DFT results

Formula  Symmetry  System  Functional  Remark  Formation energy [eV]
Ga1 In2 Mg5  C2/m  neutral Mg monovacancy (next to 4 Ga and 8 Mg), 32-atom supercell, elemental reference states  PET-MAD-S 1.6 (machine-learned potential)  -  0.39
C5 Hf1 Ta2 V2  R3m  neutral C monovacancy (next to 6 Ta), 40-atom supercell, elemental reference states  hybrid DFT (HSE06)  doubtful: it includes the strain energy of another functional's geometry  0.56
Cd1 Mg1 O6 Zn4  P3  neutral Mg antisite on the Zn site (site 1 of 2), 36-atom supercell, elemental reference states  DFT (LDA)  doubtful: it includes the strain energy of another functional's geometry  -2.22
Al1 O4 P1  Cmcm  neutral O monovacancy (3-fold site), 48-atom supercell, elemental reference states  SevenNet-l3i5+D3(BJ) (machine-learned potential)  -  5.39
Ni1 Pd1 Pt1 Sc1  Pmmm  neutral Ni antisite on the Sc site, 32-atom supercell, elemental reference states  DFT-PBEsol  -  3.49
Cd1 Mg1 O3 Zn1  P-4m2  neutral O monovacancy (next to 2 Cd and 2 Zn), 48-atom supercell, elemental reference states  r2SCAN+D3(BJ)  -  3.16
Ag1 Au1 Ca1 In1  F-43m  neutral Ca monovacancy, 32-atom supercell, elemental reference states  r2SCAN+SOC  doubtful: it includes the strain energy of another functional's geometry  0.68
Cd4 Hg3 S8 Zn1  Pm  neutral Hg antisite on the Cd site (site 3 of 4), 32-atom supercell, elemental reference states  BEEF-vdW  doubtful: it includes the strain energy of another functional's geometry  1.32